Calculated properties

* amorphous Ga-Zn-O with Ga:Zn = 1:5, Zn atom (neighbours O at 1.88, 1.91 and 1.96 Å; nearest metal Zn at 2.99 Å; 2.03 Å from the defect) at an O vacancy (charge +1; the missing O was bonded to 1 Ga and 2 Zn; nearest metals Ga at 1.7 Å, Zn at 1.9 Å, Zn at 2.0 Å, Ga at 3.1 Å and Zn at 3.2 Å): LAK on r²SCAN geometries (remark: a learned potential made the glass; this form is never the stable one in HSE06) s-orbital spin population in the atom's PAW sphere 0.001 electrons, spin-up minus spin-down p occupancy of the atom's PAW sphere 0.014 electrons, on-site d spin population (PAW sphere) 0.016 electrons
* wurtzite Al₀.₇₅Sc₀.₂₅N(0001) film sandwiched between two Mo(110) electrodes under short-circuit boundary conditions, 8-cation-plane alloy film, zigzag-chain minority-cation order, Mo (bcc) strained to match, abrupt contacts, single-domain state: PBEsol on r²SCAN+rVV10 geometries (remark: not checked against measurements; the electrode is strained by up to 6.3%) electric field in the film perpendicular to the interfaces (positive in the polarisation direction) 4.2 MV/cm
* zinc blende gallium phosphide [F4̄3m], carbon dopant on a gallium site (C_Ga): r²SCAN with HSE06 band edges (remark: such peaks were too low in GaN; this method missed its lab check on levels) vertical emission energy for radiative electron capture by the +1 state 0.92 eV
* bare NiSi (010) substrate (Pnma axes, b < a, c), surface Si atom (bonded to 4 Ni and Si, and to F and W of the adsorbate; 0.2 Å above the adsorbate-free surface's top heavy atom) beside intact adsorbed WF6, θ = 0.89 nm⁻²: PBEsol ΔSCF on r²SCAN+rVV10 geometries (remark: its lab check passed, but had no case like this; the thin slab distorts; the surface is metastable, as it has a lower form; partly dissociated, with a bond stretched by over 18%; at best metastable, as a reacted form is lower) Si 2p3/2 core-level binding energy relative to EF (calibrated against one experimental peak) 100.04 eV, Si 2p3/2 core-level shift with respect to the substrate line 0.28 eV
* tetragonal (P42/nmc) HfO2 with Si on 3.12% of the cation sites and Ti on 3.12% of the cation sites, stress-free, one quasi-random Hf30SiTiO64 cell: DFT-r2SCAN (remark: not checked against measurements; the tetragonal cell is distorted, and is tetragonal only on average) min(apc, bpc, cpc) 5.051 angstrom, intermediate pseudo-cubic cell parameter 5.052 angstrom, length of the longest pseudocubic cell edge 5.206 angstrom
* regular Ga-O bond near the a-HfO₂/a-InGaZnO₄ interface, 1.4 Å into the amorphous InGaZnO4 from interface 2, total charge 0, reaction: among the atoms of Ga-O + H2, a step that breaks Ga-O and H-H and forms Ga-O, In-H, Zn-O and O-H: DFT-r2SCAN (remark: one path at one site in one model; not checked against measurements) ΔEIS vs. neutral site + H₂(g) 1.46 eV, EFS relative to neutral site + H₂(g) 1.34 eV
* antipolar Pbca-HfO₂ with 12.5% of the host cations replaced by aluminum and 12.5% by niobium, cell and ions relaxed to zero stress, single Hf₂₄Al₄Nb₄O₆₄ SQS cell: DFT-PBEsol (remark: not checked against measurements) min(apc, bpc, cpc) 4.928 angstrom, intermediate pseudo-cubic cell parameter 5.002 angstrom, length of the longest pseudocubic cell edge 5.160 angstrom
* amorphous Al2O3 with 7.2 OH per nm², Cl atom (bonded to Ta) of intact adsorbed TaCl5, coverage 0.90 per nm²: r²SCAN ΔSCF on r²SCAN+rVV10 geometries (remark: its lab check passed, but had no case like this; one small patch, and a learned potential made the glass; the surface is metastable, as it has a lower form; a bond of the surface opens) EB(Cl 2p3/2) (adsorbate-free surface E_vac = 0, calibrated to one experimental line) 202.73 eV
* low-density a-InGaZnO₄ (ρ = 4.75 g/cm³), O atom (bonded to 2 In and 1 Ga; 3.63 Å from the defect) at an O vacancy (charge 0; the missing O was bonded to 3 In; nearest metals In at 1.9 Å, In at 2.0 Å, In at 3.0 Å, Zn at 3.3 Å and In at 3.6 Å): HSE06 on r²SCAN geometries (remark: such values missed their lab check; a learned potential made the glass; the sign means little, as η is near 1) ¹⁷O quadrupole coupling C_Q (eQV_zz/h) 3.93 MHz
* unsupported (112̄0) nanosheet of 10 cation layers taken from the wurtzite polymorph of ZnO (P6_3mc), 3 H₂O adsorbed on each surface per 29 Å² cell: r²SCAN on r²SCAN+rVV10 geometries (remark: not checked against measurements) formation energy from bulk wurtzite (P63mc) and free H₂O molecules at 0 K -95.8 meV per cation
* clean (1̄11) face of ZrO₂ in the monoclinic phase, surface Zr atom (bonded to 6 O, and to F of the adsorbate; 1.4 Å below the adsorbate-free surface's top heavy atom) beside intact adsorbed hexafluoroacetylacetone (enol), θ = 0.75 nm⁻²: HSE06 ΔSCF on r²SCAN+rVV10 geometries (remark: its lab check passed, but had no case like this; its calibration, in a metal, may not carry over; at best metastable, as a reacted form is lower; less sure for a transition metal in a compound) EB(Zr 3d5/2) (adsorbate-free surface E_vac = 0, calibrated to one experimental line) 186.95 eV
* the gas-phase dissociative electron attachment e⁻ + GaF(OH)2 → GaF(OH)⁻ + OH: r²SCAN-D4//ωB97X-D3(BJ) (remark: not checked against measurements) thermochemical reaction threshold ΔE(0 K) 1.75 eV
* the gas-phase dissociative electron attachment e⁻ + HfH3Cl → HfH2Cl + H⁻: ωB97M-V//ωB97X-D3(BJ) (remark: not checked against measurements) thermochemical reaction threshold ΔE(0 K) 2.60 eV
* uncovered (111) face of iridium, Si atom (bonded to N and 3 C) of intact adsorbed SiMe3(NMe2), θ = 0.98 nm⁻²: PBEsol ΔSCF on r²SCAN+rVV10 geometries (remark: its lab check passed, but had no case like this) Si 2p3/2 core-level binding energy relative to EF (calibrated against one experimental peak) 100.70 eV
* O-covered TiN(100) at a coverage of 2.8 O atoms/nm², starting from the clean surface, reaction H2O(g) → O(surface) + H2(g), periodic surface cell, 0.71 nm² in area: r²SCAN+rVV10 (remark: not checked against measurements; a rebuilt layer, which a real surface needn't reach) average reaction energy from zero to this coverage -0.64 eV
* wurtzite ZnO with 2.08% uncompensated vacancies on the oxygen sublattice, Zn₄₈O₄₇ cell at its equilibrium lattice parameters: DFT-PBEsol (remark: not checked against measurements) ε⊥^S (static, E ⊥ c) 10.05, static dielectric constant along c at fixed strain 10.90